Simulation summary

At the DFT (LDA) level, Ge5Sn2Te7 in R-3m, no. 166 shows a ΔHf of -0.17 eV per atom.

At the hybrid DFT (HSE06) level, FeSi2Zr2 in C2/m, no. 12 shows a ΔHf of -0.67 eV per atom.

At the WC level, CuInMgTe3 in Cm, no. 8 (remark: doubtful: it includes the strain energy of another functional's geometry) shows a ΔHf of -0.35 eV per atom.

According to PET-OMat-S (machine-learned potential), AlV4 in Fmmm, no. 69 has a ΔHf of -0.08 eV per atom.

At the N12 level, TaTiW4 in C2/m, no. 12 (remark: doubtful: it includes the strain energy of another functional's geometry) shows a ΔHf of -0.07 eV per atom.

According to rMS-RPBEl, Sr4Al5Cd in Amm2 (remark: doubtful: it includes the strain energy of another functional's geometry) has a ΔHf of -0.19 eV per atom.

At the DFT (r2SCAN) level, ZnNiO2 in Pmmm (remark: doubtful: it includes the strain energy of another functional's geometry) shows a ΔHf of -1.37 eV per atom.

According to DFT (PBEsol), S4SbSr in P-1, no. 2 has a ΔHf of -0.75 eV per atom.